Computed values

Q: What does optB86b-vdW give for Ga replacing Cu (site 3 of 3) in intermetallic Pt$_2$Cu$_5$Zn (Pbam, #55) (1/20 substitution)?
A: The DOS within ~0.4 eV of E$_F$ is 0.230 states/eV per atom.

Task: estimate the GGA-PBEsol result for Zn substituting for Ga (site 4 of 7) in Ga7AlN6As2 (P3m1) (1 in 21).
Answer: DOS within ~0.4 eV of E$_F$ 0.125 states/eV per atom

Task: estimate the r²SCAN result for an orthorhombic CaPtH4(100) slab (No. 71) (5.8 Å thick film).
Answer: E$_{surf}$ 0.70 J/m^2

Q: What does LDA give for the ScPbIO$_6$ (11$\bar{2}$0) surface (P312, #149) (slab thickness = 5.4 Å)?
A: The ionization potential (IP) is 7.14 eV.

Q: What does r²SCAN give for Fe replacing Ni (11-fold site) in dinickel germanide (P6$_3$/mmc, #194) (1/24 substitution)?
A: The DOS within ~0.4 eV of E$_F$ is 0.554 states/eV per atom, the spin polarization near the Fermi level is -1.87 %, the net spin magnetization integrated over the cell is 2.329 Bohr magnetons and the maximum local spin moment is 2.153 Bohr magnetons.

Q: What does GGA-PBEsol give for cobalt nickel silicide (Co$_5$Ni$_3$Si$_4$) (Pm, #6)?
A: The DOS within ~0.4 eV of E$_F$ is 0.831 states/eV per atom.

Q: What does HSE give for the intermetallic Au$_5$Al (10$\bar{1}$0) surface (P$\bar{6}$2m, #189) (slab thickness = 17.2 Å)?
A: The DOS within ~0.2 eV of E$_F$ is 0.286 states/eV per atom.

Q: What does rVV10 give for potassium zinc phosphide (KZnP) (P6$_3$/mmc, #194)?
A: The formation energy is -0.52 eV per atom.

Q: What does HSE give for a neutral Li vacancy in lithium lanthanum germanide (LiLaGe$_2$) (Pnma, #62) (relative to the pure elements, supercell of 32 atoms) (remark: doubtful: it includes the strain energy of another functional's geometry)?
A: The defect formation energy is 1.22 eV.

Task: estimate the r²SCAN result for the intermetallic Ir$_2$Co (100) surface (C2/m, #12) (slab thickness = 14.0 Å).
Answer: theoretical E$_{gap}$ 0.00 eV

Task: estimate the r²SCAN-L result for neutral antisite Ag on the Ga sublattice in AgGaSe$_2$O$_8$ (C2/m, #12) (48-atom simulation cell).
Answer: net spin magnetization integrated over the cell 2 Bohr magnetons and maximum local spin moment 0.570 Bohr magnetons

Q: What does SevenNet-0 (machine-learned potential) give for palladium nickel antimonide (Pd$_3$NiSb$_8$) (R$\bar{3}$, #148)?
A: The V/N is 23.0 Å³/atom.